Calculations on orthorhombic Rh3PtGe2 in Pmc21 with r2SCAN yield a 450 nm reflectance of 52 %, a 550 nm reflectance of 54 %, a 633 nm reflectance of 56 % and a 650 nm reflectance of 57 %.